Simulation summary

The (100) surface of SrGaBi (Pnma) (12.5 Å film) was studied in PBEsol+D3(BJ), where its work function equals 3.87 eV.
orthorhombic La2Ir2Cu (#71) was studied in PBEsol, where its elastic Debye temperature equals 185.8 K.
Within MACE-MPA-0 (machine-learned potential), the (010) surface of HfNb2TiO8 (Cmm2) (10.1 Å film) is found to have a surface energy of 0.72 J/m2.
Within sX-LDA, monoclinic Cd2Hg3Se2S3 (#8) is found to have a computed band gap of 0.22 eV.
Within r2SCAN+D3(BJ), hexagonal RhPdAs(10-10) (#189) (t_film = 5.6 Å) is found to have a density of states within about 0.2 eV of the Fermi level of 0.413 states/eV per atom.
A freestanding sheet of monoclinic Mg2VBr6 (#12) (2 layers thick) was studied in LDA, where its largest spin moment on one atom equals 2.533 μB.
tetragonal FePt4Ni4(110) (#139) (t_film = 11.1 Å) was studied in r2SCAN, where its mean distance to the nearest neighbour equals 2.494 Å, its distance between the film's outermost nuclei equals 9.074 Å and its shortest distance between two atoms equals 2.456 Å.
Within PBEsol, hexagonal Y3NiIn2Ga3(10-10) (#189) (t_film = 12.3 Å) is found to have a work function of 3.56 eV.